Calculated properties

With r2SCAN+SOC, we obtain for the Bi_Si defect (5-fold site) in CaCu₄Si₃ [P4/mmm] (1 in 12) an average DOS within approximately ±0.4 eV of the Fermi level of 0.325 states/eV per atom. With r2SCAN+D3(BJ), we obtain for a 2D sheet of ZrSnSe₄ [Cmc2₁] (2 layers) a hole eff. mass (directional harmonic avg.) of 0.451 m_e. Calculations on Ti₂NbB₄ [Immm] with LDA yield an average DOS within approximately ±0.4 eV of the Fermi level of 0.331 states/eV per atom. Calculations on the Mg_Ti defect (site 3 of 3) in HfTi₃Al₂C₂ [P3m1] (1 in 12) with PBEsol yield a substitution energy E_sub of 2.53 eV. With PBEsol, we obtain for CaAgF4 [I4/mcm] an average DOS within approximately ±0.4 eV of the Fermi level of 0.437 states/eV per atom. Calculations on Cd3Zn3TeS3Se2 [Cm] with PBEsol yield a calculated band gap of 0.72 eV. Calculations on the Ge_Si[0] defect (site 3 of 5) in VW₂GeSi₅ [I4mm] (36-atom cell, from the pure elements) with PBEsol yield a formation energy E_f of 0.76 eV. With PBEsol, we obtain for the (010) surface plane of Hf₂Nb₂CN₂ [Imm2] (6.7 Å film) an E_vac − EF of 3.15 eV. With SCAN+rVV10, we obtain for a neutral N interstitial in Ti6VSb2 [P-62m] (27-atom cell) an average DOS within approximately ±0.4 eV of the Fermi level of 0.922 states/eV per atom. Calculations on the Sc_Hf defect (site 3 of 3) in Hf₅In [P4/mmm] (1 in 20) with r²SCAN yield an average DOS within approximately ±0.4 eV of the Fermi level of 0.973 states/eV per atom. Calculations on La₂Ir₂RhHg [C2/m] with HSE12s yield a cell volume per atom of 20.0 Å^3/atom. Calculations on CaScInO₄ [Cmc2₁] with PBE0-1/3 yield a cell volume per atom of 12.1 Å^3/atom.